{"compound": "hafnium oxide", "space_group": "Pca21, no. 29", "system": "Si-for-Hf substitution next to the O vacancy, q = +2, 3-coordinate O site, point group C1", "method": "PBEsol at r2SCAN's lattice", "remark": "the structure may be metastable in r2SCAN", "mean distance from Si to 4 O neighbours (for the defect's Si) [Å]": 1.698}
{"compound": "bixbyite indium oxide", "system": "Al-for-In substitution next to a Si-for-In substitution, defect charge +1, C1 point symmetry", "method": "HSE06 at r2SCAN's lattice", "remark": "the structure may be metastable in r2SCAN; the defect has a further local mode, which wasn't calculated", "mean distance from Si to 4 O neighbours (for the defect's Si) [Å]": 1.683, "mean distance from Al to 2 O neighbours (for the defect's Al) [Å]": 1.846}
{"compound": "β-gallium oxide", "system": "Si-for-Ga substitution next to a Zn-for-Ga substitution, q = 0, 4-coordinate Ga site, point group C1", "method": "HSE06 at r2SCAN's lattice", "mean distance from Si to 4 O neighbours (for the defect's Si) [Å]": 1.647}
{"compound": "ordered Hf0.5Zr0.5O2", "space_group": "Pc, no. 7", "system": "Ga-for-Hf substitution next to a Si-for-Hf substitution, orthorhombic (polar), alternately stacked (001) planes of Hf and Zr, defect charge -1, C1 point symmetry", "method": "RPBE at r2SCAN's lattice", "mean distance from Si to 4 O neighbours (for the defect's Si) [Å]": 1.676}